Computed values

At the r2SCAN+rVV10 level, the etch step F2(g) → F (on a further H) + F (on a further N), with the surface's N-H parted, which frees HF (the first reaction of F2 near the Si-N back bond of (*N)SiF3; once the site has reacted with 2 HF) on F/NH-terminated a-Si₃N₄ (4.3 F/nm², 4.3 NH/nm²) (at a site with one Si that starts bonded to F at 1.57, F at 1.58, F at 1.58 and N at 1.67 Å, 1.16 nm² cell) (remark: one patch of a glass that a learned potential made; one site of one small amorphous model; the surface is metastable, as it has a lower form) shows a highest occupied level of the slab (before the step, relative to vacuum) of -6.19 eV and a lowest unoccupied level of the slab (before the step, relative to vacuum) of -1.97 eV.

At the r2SCAN+rVV10 level, the reaction O-H* + InMe3 → O-InMe2* + CH4 (first ligand exchange) on hydroxylated MgO(111), with 13.1 bridging OH per nm² (0.91 nm² cell) shows a highest occupied level of the slab (before the step, relative to vacuum) of -3.82 eV, a lowest unoccupied level of the slab (before the step, relative to vacuum) of -0.60 eV and a change in the cell's outward dipole (at the transition state, from the surface before the step) of -0.78 e Å.